When ErBeSi [P63/mmc] is calculated with r2SCAN meta-GGA, the density is 6.68 g/cm^3, the decomposition energy ΔEd (compound minus competing phases) is -56 meV/atom and the DOS(EF) is 0.38 per eV per atom.
When monoclinic Be2 F5 Li1 [C2] is calculated with r²SCAN+rVV10, the ΔHf is -3.37 eV/atom.
We ran r²SCAN+D4 on orthorhombic silicon dibromide [Pnma] and found that its maximum zone-center phonon frequency (no LO–TO splitting) is 547 cm^-1, its dominant Raman peak position (150–450 cm⁻¹ window) is 197 cm^-1, its Raman efficiency of the most intense line between 150 and 450 cm⁻¹ is 356.2 10⁻⁹ per cm and steradian, its total Raman dS/dΩ (non-LO modes, 150–450 cm⁻¹) is 362.9 10⁻⁹ per cm and steradian and its contribution of the strongest Raman mode between 150 and 450 cm⁻¹ to the total peak area above 50 cm⁻¹ (without longitudinal optical modes) is 27 %.
We ran r²SCAN+rVV10 on orthorhombic lithium thiocyanate [Pnma] and found that its total magnetic moment per atom is 0.00 Bohr magnetons per atom.